DFT results

vdW-DF2 gives HI adsorbed on bare Rh(111) (coverage 1.01 per nm², intact) (remark: at best metastable, as a reacted form is lower in r2SCAN+rVV10) a d_min(I_ads-Rh_surf) of 2.81 Å. rev-vdW-DF2 gives Al/Rh-terminated RhAl(110) with adsorbed CH3I a d_min(I–Rh), adsorbate I to surface Rh of 2.70 Å, an intramolecular C–H bond length of the adsorbed species of 1.09 Å and an intramolecular C–I bond length of the adsorbed species of 2.18 Å.